Ag_Cu (7-fold site) in Sc3Cu7Zn2 (No. 166) (14.3% Ag substitution) was studied in r2SCAN, where its N(E) within ~0.4 eV of EF equals 0.632 states/eV per atom.